Task: estimate the rev-vdW-DF2 result for Pt2Ni3TiAl6 [Amm2] (remark: doubtful: it includes the strain energy of another functional's geometry).
Answer: energy of formation -0.7 eV/atom

Q: What does SevenNet-0 (machine-learned potential) give for ordered Ta0.5Nb0.5N [#6] (42% unlike-species pairs, Pm ordering)?
A: The energy of formation is -0.9 eV/atom.

Task: estimate the r2SCAN result for Mg2Hf2SnO8 [#12].
Answer: energy of formation -3.0 eV/atom

Task: estimate the SevenNet-l3i5 (machine-learned potential) result for LaIrSbO6 [#163].
Answer: energy of formation -1.8 eV/atom

Q: What does SCAN give for zirconium monosulfide (ZrS) [#189] (remark: doubtful: it includes the strain energy of another functional's geometry)?
A: The energy of formation is -1.6 eV/atom.

Q: What does vdW-DF2 give for MgTl2HfTe4 [#125]?
A: The energy of formation is -0.7 eV/atom.

Task: estimate the r2SCAN result for Mg2SnSe4 [#36].
Answer: energy of formation -0.9 eV/atom

Q: What does PET-OMat-S (machine-learned potential) give for Ta2WMo6 [C2/m]?
A: The energy of formation is -0.1 eV/atom.